First-principles data

r2SCAN+U+rVV10 shifted to the HSE06 gap run on RbFe2AuCl8 (P-1) finished: RI at 589 nm (25° from the c axis) = 1.89, refractive index for 589 nm light polarised at an angle of 53° to the a-axis = 1.95, refractive index for 589 nm light polarised at an angle of 47° to the a-axis = 1.99
DFT-r2SCAN run on W2Mo (C2/m) finished: formation energy from the elements = 0.01 eV/atom